According to r2SCAN+rVV10, ScFeRb₂O₄ in Pc, no. 7 has a maximum atomic magnetic moment μ_max of 3.66 Bohr magnetons, a net magnetization of 0.00 T and an energy by which FM order is favored over the best competing order of -4 meV per magnetic atom.
According to r2SCAN, GaMn₂YGe in I4mm, no. 107 has a maximum atomic magnetic moment μ_max of 3.58 Bohr magnetons, a net magnetization of 0.00 T, a magnitude of the spin polarisation of the Fermi-level density of states of 0.0 % and an energy by which FM order is favored over the best competing order of -112 meV per magnetic atom.